Calculated properties

* hexagonal MoSeTe (P-6m2, #187), niobium incorporated on the molybdenum sublattice (Nb_{Mo}) (next to 3 Se and 3 Te), 25% Nb-doped: HSE06 (remark: doubtful: the moment doesn't fit the electron count, so bands are partly filled on this k-mesh) theoretical energy of the lowest unoccupied state relative to the highest occupied state 0.000 eV, total magnetization of the cell 0.592 μ_B, largest on-site spin moment 0.450 μ_B
* orthorhombic Tl2Ga2TeSe3 (Fmm2, #42): SevenNet-l3i5 (machine-learned potential) E_f -0.52 eV/atom
* AuCrO2 (C2/m), neutral Cr vacancy, 32-atom cell: r2SCAN+rVV10 (remark: doubtful: the moment doesn't fit the electron count, so bands are partly filled on this k-mesh) total magnetization of the cell 1.854 μ_B, largest on-site spin moment 2.337 μ_B
* tetragonal CsKBr2 (P4/mmm, #123): r2SCAN (remark: doubtful: it includes the strain energy of another functional's geometry) mixing enthalpy with respect to Pm-3m KBr and Pm-3m CsBr 31.45 meV/atom
* orthorhombic RuPtCu2Al4 (Cmm2, #35), iron incorporated on the aluminum sublattice (Fe_{Al}) (site 1 of 3), 25% Fe-doped: r2SCAN+rVV10 DOS within ~0.4 eV of EF 0.347 states/eV per atom, spin polarization around the Fermi energy -8.79 %, total magnetization of the cell 3.724 μ_B, largest on-site spin moment 3.117 μ_B
* orthorhombic LaSb2 (Cmce, #64), neutral hydrogen in an interstitial position (H_{i}), supercell size: 24 atoms: PBE max. displacement of host atoms 0.467 Å
* Co3Ag (I4/mmm): PBE cell parameter a 3.699 Å, lattice constant c 7.371 Å, crystallographic density Dx 9.376 g/cc, mean nearest-neighbour distance 2.611 Å, shortest nearest-neighbor distance 2.611 Å
* Ti2Sn2S4Te3Se, free-standing 2D crystal: r2SCAN+D3(BJ)-ATM E_f -0.70 eV/atom